(-111)-oriented monoclinic HfO2 after surface hydroxylation (2.3 × 10¹⁴ terminal and 2.3 × 10¹⁴ bridging OH groups/cm²), surface Hf atom (bonded to 6 O, and to N of the adsorbate; 1.8 Å below the adsorbate-free surface's top heavy atom) beside intact adsorbed MeNH2, coverage = 0.76/nm2
functional: HSE06 ΔSCF on r2SCAN+rVV10 geometries
remark: its lab check passed, but had no case like this; its calibration, in a metal, may not carry over; less sure for a transition metal in a compound
BE(Hf 4f7/2) relative to E_vac of the surface prior to adsorption (single-line experimental calibration): 21.40 eV